Formula & Space group & Method & Optical absorption per unit volume of a small spherical particle in water between 400 and 700 nm [μm²/μm³] & Optical absorption per unit volume of a small spherical particle in water between 700 and 1350 nm [μm²/μm³] \\
\hline
SrRuSn2 & P21/m & r2SCAN meta-GGA & 20 & 7.0 \\
Ag7Al3Zn2 & P2/m & r2SCAN meta-GGA & 13 & 2.6 \\
PtRh2Y & R-3m & r2SCAN meta-GGA & 13 & 3.5 \\
Au2LaSi2 & I4/mmm & r2SCAN meta-GGA & 13 & 6.5 \\
AsBaCa & I4/mmm & r2SCAN+rVV10 & 8.0 & 3.8 \\
Sc6YZr & P-6m2 & r2SCAN meta-GGA & 17 & 5.5 \\
PRuSc2 & Amm2 & r2SCAN meta-GGA & 15 & 4.3 \\
PdSrZn & P63/mmc & r2SCAN meta-GGA & 27 & 9.9 \\
MgRhRuSb & F-43m & r2SCAN meta-GGA & 15 & 5.3 \\
LiZrSe2 & P-3m1 & r2SCAN meta-GGA & 14 & 16 \\
Cu3Si & I4/mmm & r2SCAN meta-GGA & 23 & 2.5 \\
Sc8Te & P-62m & r2SCAN meta-GGA & 21 & 4.7 \\
Al3CuPd2Sc3 & P-62m & r2SCAN meta-GGA & 17 & 4.7 \\
Al2NiSc3 & P4/mmm & r2SCAN meta-GGA & 15 & 5.4 \\
CPV3 & Pnma & r2SCAN meta-GGA & 14 & 4.1 \\
TiCu2Si2 & I4/mmm & r2SCAN meta-GGA & 13 & 4.5 \\
AuLa6Zn5 & Immm & r2SCAN meta-GGA & 21 & 5.3 \\
Co4CuNb & F-43m & r2SCAN meta-GGA & 11 & 3.7 \\
Cu3Zn2 & Fdd2 & r2SCAN meta-GGA & 17 & 3.3 \\
Ca2YPt4Ge3 & P-4m2 & r2SCAN meta-GGA & 19 & 8.5 \\
Ba4Cu3Ga & Pmm2 & r2SCAN meta-GGA & 28 & 6.7 \\
AsNOPa2 & P3m1 & r2SCAN meta-GGA & 11 & 7.6 \\
La2Ni2Sn3 & Cmcm & r2SCAN meta-GGA & 14 & 5.2 \\
La4NS3 & I4/mmm & r2SCAN meta-GGA & 20 & 32 \\
Sc3Cu8 & C2/m & r2SCAN meta-GGA & 18 & 5.6 \\
CoFe2 & I4/mmm & r2SCAN meta-GGA & 15 & 5.9 \\
Zr9Mo4P & P63/mmc & r2SCAN meta-GGA & 12 & 3.8 \\
EuHg & Pm-3m & r2SCAN meta-GGA & 25 & 5.9 \\
Ca2Ni2Sn & C2/c & r2SCAN meta-GGA & 23 & 5.9 \\
Ag2Sb & C2/m & r2SCAN meta-GGA & 14 & 4.1 \\
Sc6CrSb2 & P-62m & r2SCAN meta-GGA & 15 & 5.7 \\
Al5Pd3Y2 & Ibam & r2SCAN meta-GGA & 19 & 5.7 \\